Calculated properties

Task: estimate the PBEsol result for Ga₄TeS₃Se₂ (P1, No. 1).
Answer: calculated density 4.579 g/cm^3, mean nearest-neighbour (NN) spacing 2.375 Å, a-axis length 6.579 Å, b 6.671 Å, lattice constant c 7.269 Å and mean bond length at the S site for 3-fold coordination 2.365 Å